Calculated properties

Calculations on Nb3B4 [Immm] ((111) single crystal, transport along [1-10], fully diffuse surface scattering (p = 0)) with r2SCAN + a Boltzmann size-effect model (remark: not checked against measurements; its bulk resistivity comes from a calculation that missed its lab check) yield a thin-film resistivity at 295 K (5 nm thick) of 16.6 μΩ cm, a thin-film resistivity at 295 K (10 nm thick) of 12.9 μΩ cm and a thin-film resistivity at 295 K (20 nm thick) of 11.0 μΩ cm.
With rev-vdW-DF2, we obtain for COOH on (CH3)3CN/Mo(321) at a precoverage of 3.0 (CH3)3CN/nm² (slab cell with a surface area of 1.67 nm²) (remark: this method missed its lab check on clean surfaces; the layer rearranges into a lower form than its reference; the search may have missed a lower arrangement of the layer; the clean surface's cell may differ in width) a change in adsorption energy from the clean surface (positive if weaker) of 0.28 eV.
Calculations on an In atom (bonded to 6 O at 2.16 to 2.27 Å) in amorphous In-Ga oxide (In:Ga = 3:1) (defect-free, quenched sample 8) with HSE06 on r2SCAN geometries (remark: such values missed their lab check, which had only other elements; a learned potential made the glass) yield a quadrupole coupling C_Q of ¹¹⁵In of 112 MHz.
Calculations on a Ga atom (bonded to 4 O; 3.34 Å from the defect) at interstitial H (charge +1; as a hydroxyl; nearest metals Ga at 2.5 Å, Ga at 2.6 Å, Ga at 2.6 Å, Zn at 2.7 Å and In at 2.8 Å) in amorphous InGaZnO_x (In/Ga/Zn molar ratio 2/3/1) with r²SCAN (remark: not checked against measurements; a learned potential made the glass; without the cell's charged background, about 0.2 eV higher per unit of positive charge; with the core hole its sign may differ) yield an initial-state Ga 1s binding-energy shift (relative to its element's mean in the defect-free film) of 0.15 eV and an initial-state Ga 1s binding-energy shift (relative to the same atom without the defect) of 0.08 eV.
Calculations on a nearest-neighbor N_{O}–Ti_{Hf} pair in HfO2 [Pca21] (charge 0, spin 1/2, on the O site with 3 Hf at a mean 2.10 Å, about C1 symmetry, nucleus: Hf with 6 O at 2.02 to 2.26 Å and 1 N at 2.26 Å, 2.26 Å from the atom with the most spin) with HSE06 (remark: hardly checked against measurements for such a metal; this charge is never the stable one; the electron may be partly the host's own; the isotropic part lacks core polarization) yield an isotropic ¹⁷⁷Hf hyperfine coupling a of -14.8 MHz and an axial ¹⁷⁷Hf hyperfine coupling b (A∥ = a + 2b) of -0.50 MHz.
With r2SCAN+rVV10, we obtain for layered hexagonal (held flat) AlN with Mg on 16.7% of the cation sites and Ti on 16.7% of the cation sites (clamped to the wurtzite phase's (0001) plane at 0% biaxial strain, one quasi-random Al32Mg8Ti8N48 cell) an effective coordination number of Al of 3.7, a mean bond length of Al of 1.845 Å, an effective coordination number of Mg of 4.1, a mean bond length of Mg of 1.982 Å, an effective coordination number of Ti of 4.0 and a mean bond length of Ti of 1.903 Å.
With DD-PBE0 on HSE06 geometries, we obtain for the point defect Na_{In} in InP (charge -1, spin 1/2, about C3v symmetry, nucleus: P with 3 In at 2.55 to 2.56 Å and 1 Na at 2.79 Å, with the most spin) (remark: the isotropic part lacks core polarization) an isotropic ³¹P hyperfine coupling a of 77.8 MHz and an axial ³¹P hyperfine coupling b (A∥ = a + 2b) of 194 MHz.
Calculations on diffusion of the pair of substitutional Co and a vacancy on Ni sites in bulk CsCl-type NiAl with PBEsol (remark: not checked against measurements) yield a migration barrier of 3.12 eV.
With r²SCAN, we obtain for CoAl [Pm-3m] (in shear on (001) along [100], other stresses relaxed) (remark: run without spin, though a magnetic state lies lower at the highest stress) a strain normal to the plane (at 21% shear strain) of 3.6 %, a strain normal to the plane (at 24.5% shear strain) of 5.6 %, a strain normal to the plane (at 28% shear strain) of 8.0 %, a strain normal to the plane (at 31.5% shear strain) of 11.0 % and a strain normal to the plane (at 35% shear strain) of 14.9 %.
Calculations on Zr on C's site in C [Fd-3m] (in its lowest form at each charge) with r²SCAN yield a relaxation volume (charge +1, Fermi level at the valence band top) of 16.2 Å³, a relaxation volume (charge +1, Fermi level at the conduction band bottom) of 17.0 Å³, a slope of the formation energy with tensile biaxial strain in the (001) plane (charge +1, Fermi level at the valence band top, minimum over orientations) of -834 meV/%, a slope of the formation energy with tensile biaxial strain in the (001) plane (charge +1, Fermi level at the valence band top, maximum over orientations) of -805 meV/%, a slope of the formation energy with tensile strain under uniaxial stress along [110] (charge +1, Fermi level at the valence band top, minimum over orientations) of -571 meV/% and a slope of the formation energy with tensile strain under uniaxial stress along [110] (charge +1, Fermi level at the valence band top, maximum over orientations) of -252 meV/%.
Calculations on an O atom (bonded to 3 In and 1 Zn; to 3 In without the defect; 3.67 Å from the defect) at interstitial H (charge +1; as a hydroxyl; nearest metals Zn at 2.5 Å, Zn at 2.5 Å, Zn at 2.6 Å, In at 2.7 Å and In at 3.2 Å) in amorphous In-Ga-Zn oxide (In:Ga:Zn = 2:1:3) with r²SCAN (remark: such values missed their lab check; a learned potential made the glass; includes a lasting rearrangement of the glass) yield a quadrupole coupling C_Q of ¹⁷O of 1.17 MHz and a field-gradient asymmetry η of 0.56.
With LAK on r2SCAN geometries, we obtain for an O atom (neighbours Ga at 1.90 Å (which has 4 O), Ga at 1.97 Å (3 O), In at 2.12 Å (6 O); 2.34 Å from the defect) at an O vacancy with one H 2.9 Å away (charge -1; as H on metal; the missing O was bonded to 4 Ga; the metals nearest to the vacant site are Ga at 1.4 Å, Ga at 1.5 Å, Ga at 2.4 Å, Ga at 3.5 Å and Ga at 3.8 Å) in a-InGaO (In:Ga = 1:5) (remark: such values missed their lab check; a learned potential made the glass; metals trap two of the electrons, and in HSE06 such forms are almost never as stable as charge +1) a quadrupole coupling C_Q of ¹⁷O of 6.15 MHz and a field-gradient asymmetry η of 0.53.
With RPBE ΔSCF on r2SCAN+rVV10 geometries, we obtain for a Cl atom (in Cl2Si; bonded to Si) of reacted SiHCl3 (split into Cl2Si (on Rh), H (on Rh) and Cl (on Rh)) on Rh(111) (clean surface) (adsorption density 1.01 nm⁻²) (remark: its lab check passed, but had no case like this; other products may be lower) a core-level Cl 2p3/2 binding energy (from the Fermi level, calibrated to one measured line) of 198.94 eV.
With DLPNO-CCSD(T)/CBS//B3LYP-D4 plus ωB97M-V/SMD solvation with no outer waters, we obtain for the reaction [ReO3(OH)(H2O)] + C3H4O4 ⇌ [ReO3(C3H3O4)(H2O)2] in aqueous solution (ligand, in any protonation state: malonate) (remark: not checked against measurements, and ωB97M-V/SMD's mean absolute error on binding constants is 9.3 log units) a log10 of the equilibrium constant at 25 °C of -3.4.
With PBE0-D3(BJ)//ωB97X-D3(BJ), we obtain for the gas-phase abstraction TaH3Cp2 + CH3 → TaH2Cp2 + CH4 (remark: the same calculation in ωB97M-V missed its lab check on activation energies; strong spin-orbit coupling is left out) an activation enthalpy at 298 K (from separated reactants, doublet path) of -1.2 kJ/mol.
With r2SCAN+rVV10, we obtain for O2 on H-covered GaN(0001) where H occupies 3/4 of the top-layer Ga atoms (0.95 intact molecules per nm²) (remark: not checked against measurements; the slab has an unscreened polarization field; at best metastable, as a reacted form is lower in r2SCAN+rVV10) an adsorption energy (negative if bound) of -0.37 eV.
With TASK on r2SCAN geometries, we obtain for InGaZnO4:Sr (R3m) at a doping concentration of 7.7×10²⁰ cm⁻³ (6.25% of Zn replaced) (ordered uncharged dopants of point symmetry m, crystal with separate gallium and zinc layers, r2SCAN-optimized lattice of the undoped material, spin-orbit effects ignored) (remark: not checked against measurements) a dopant scattering potential for electrons (rms matrix element times cell volume, between states 0.60 Å⁻¹ apart and 1.09 eV from the band edge) of 32 eV Å³.
With r²SCAN, we obtain for a substitutional vanadium impurity at the Cu site in Al2Cu [I4/mcm] a Bader charge of V of -0.33 e, a magnetic moment of V of 1.61 μB, a relaxation volume of 7.1 Å³, a shortest V-Cu distance of 2.43 Å and a shortest V-Al distance of 2.59 Å.
With r2SCAN+rVV10, we obtain for the reaction PH2C(CH3)3(g) → PH2* + C(CH3)3* (dissociative adsorption) at the two atoms of one dimer (bare Si and bare Si) on otherwise chlorine-covered silicon (001)-(2×1) surface (in-plane supercell area 2.36 nm²) a zero-point correction to the adsorption energy before reaction of 0.05 eV and a zero-point correction to the reaction energy (from the separated reactants to the product) of 0.01 eV.
Calculations on gaseous MgCl(SH) (name: chloro(sulfanyl)magnesium) with binary-encounter-Bethe (BEB) theory on G0W0 levels//ωB97X-D3(BJ) (remark: not checked against measurements) yield a total electron-impact ionization cross section at 10 eV of 0.0105 Å², a total electron-impact ionization cross section at 12 eV of 0.597 Å², a total electron-impact ionization cross section at 15 eV of 2.47 Å², a total electron-impact ionization cross section at 20 eV of 5.26 Å², a total electron-impact ionization cross section at 30 eV of 8.52 Å² and a total electron-impact ionization cross section at 50 eV of 10.5 Å².
Calculations on an In atom (bonded to 6 O; to 5 O without the defect; 2.54 Å from the defect) at interstitial H (charge -1; as a hydroxyl; nearest metals In at 2.4 Å, In at 2.5 Å, In at 2.7 Å, In at 2.9 Å and In at 2.9 Å) in In2O3 with an amorphous structure with HSE06 on r2SCAN geometries (remark: such values missed their lab check, which had only other elements; a learned potential made the glass; it may ionize in a larger cell; metals trap two of the electrons, and in HSE06 such forms are almost never as stable as charge +1; includes a lasting rearrangement of the glass) yield a quadrupole coupling C_Q of ¹¹⁵In of 286 MHz.
Calculations on the band of the torsion of OH bonded to Si (mixed with the bend of OH bonded to Zr; one mode per cell) at the reacting site before the step Zr-O-H* + Hf(NMe2)4 → Zr-O-Hf(NMe2)3* + HNMe2 (earlier: ZrCl4 binds at O-H and loses Cl as HCl, then H2O replaces the grafted group's Cl with OH, releasing HCl (three times)) on hydroxylated α-cristobalite SiO2(101) (single silanols, 4.9 OH/nm²) (1.6 nm² per periodic cell) with r2SCAN+rVV10 yield a share of the named motion in the band of 42 %.
With rev-vdW-DF2, we obtain for the reaction CH3C(CH)C(CH)CH3* → CH3C(C)C(CH)CH3* + H* on Al/Ru-terminated RuAl(110) (remark: this method missed its lab check) an activation barrier from the adsorbed reactant of 0.12 eV.
Calculations on the point defect As_{Zn} in ordered Mg0.125Zn0.875Se [F-43m] (ordered alloy, Wyckoff position 4b, coordinated by 4 Se at an average distance of 2.47 Å) with HSE06 yield a zero phonon line (hole capture at charge 0) of 1.78 eV, a relaxation energy (hole capture at charge 0) of 0.85 eV, a mean phonon energy (hole capture at charge 0) of 14 meV, a lower bound on the Huang Rhys factor (hole capture at charge 0) of 63.0, a classical barrier to nonradiative capture (hole capture at charge 0) of 0.25 eV and an emission peak if radiative (hole capture at charge 0) of 0.93 eV.